DFT results

We ran SCAN on ordered Ta0.5Nb0.5C [P-6] and found that its volume is 12 Å³ per atom. When C4HfSi2Ti [P3m1] is calculated with PBEsol (remark: without LO-TO splitting), the highest zone-center phonon is 813 cm⁻¹.